DFT results

| Crystal | Case | Method | Remark | no. of slab bonds still broken at the end |
|---|---|---|---|---|
| reconstructed adsorbate-free β-Si3N4(0001) | one impact of a neutral 25 eV H atom, perpendicular impact, aimed 1.78 Å laterally from a N atom lying 0.8 Å beneath the top and 0.46 Å from a Si atom 1.9 Å beneath the top, 0 K slab | r2SCAN molecular dynamics | not checked against measurements; one trajectory, not a mean | 0.00 |